{"compound": "Ti8C4N3O", "space_group": "No. 166", "system": "neutral interstitial oxygen (O_i), 32-atom cell, μi = μi(pure element)", "method": "PBEsol", "energy of formation [eV]": 1.81}